First-principles data

Task: estimate the DFT (r2SCAN) result for ScZrFe₂ (P4/mmm, No. 123).
Answer: average on-site plus induced spin moment μ_s per Fe 1.36 Bohr magnetons

Q: What does DFT (r2SCAN) give for Li₂SrBe₄O₆ (P4/ncc, No. 130)?
A: The d_NN(Be–O) is 1.60 Å, the d_NN(Li–O) is 2.00 Å and the d_NN(Sr–O) is 2.58 Å.

Task: estimate the hybrid DFT (HSE06) result for Sc3Zr4TaN8 (R-3m).
Answer: calculated E_g 0.00 eV

Q: What does DFT (r2SCAN) give for SrRuSn₃ (I4mm, No. 107)?
A: The real dielectric function ε_1(633 nm) is -2.3 and the ε″(633 nm) is 16.

Task: estimate the DFT (r2SCAN) result for CeScSi (I4/mmm, No. 139).
Answer: ρ × λ (worst axis) 50.4 ×10⁻¹⁶ Ω m² and spin polarization of the current 31 %

Q: What does DFT (r2SCAN) give for CoRuIr (Cmcm)?
A: The Co 3d projected DOS at the Fermi level (states/eV per Co atom) is 0.91, the Ru 4d projected DOS at the Fermi level (states/eV per Ru atom) is 1.20 and the Ir 5d projected DOS at the Fermi level (states/eV per Ir atom) is 0.84.

Q: What does DFT (r2SCAN) give for TiTaNb2 (F-43m)?
A: The relative change in magnetic moment per unit volumetric strain, (dM/M)/(dV/V) is 5.50 and the bulk modulus is 154 GPa.

Q: What does DFT (r2SCAN) give for LaAl₃ (Cmcm, No. 63)?
A: The atomic volume is 22.6 Å^3/atom.

Q: What does hybrid DFT (HSE06) give for Ba₂GaZrSe₅ (Cmc2₁, No. 36)?
A: The calculated E_g is 0.00 eV.

Q: What does r2SCAN+U give for GaCrF₅ (Immm, No. 71)?
A: The d_NN(Ga–F) is 1.87 Å and the d_NN(Cr–F) is 1.94 Å.

Q: What does r2SCAN+U+rVV10 give for Mo₃N₂Cl₁₁ (Pca2₁, No. 29)?
A: The net magnetic moment μ is 0.06 μ_B/atom.

Task: estimate the DFT (r2SCAN) result for Sr₃Sn₂Si₂ (Immm, No. 71).
Answer: electronic DOS at the Fermi energy 0.51 per eV per atom

Q: What does DFT (r2SCAN) give for Cs2CdSn (Cmcm)?
A: The per-atom electron population of the occupied Sn(5p) states is 3.9 and the centroid of the occupied Sn 5p PDOS (E_VBM = 0) is -0.98 eV.

Task: estimate the hybrid DFT (HSE06) result for Li₆IrO₆ (R3̄, No. 148).
Answer: calculated E_g 2.27 eV

Task: estimate the r2SCAN+rVV10 result for BiScSe (P4/nmm, No. 129).
Answer: ρ × λ (worst axis) 134 ×10⁻¹⁶ Ω m²

Q: What does r2SCAN+rVV10 shifted to the HSE06 gap give for Tl2PbPo2 (R-3m)?
A: The refractive index perpendicular to the c axis at 589 nm is 5.76 and the n_c(589 nm) is 5.69.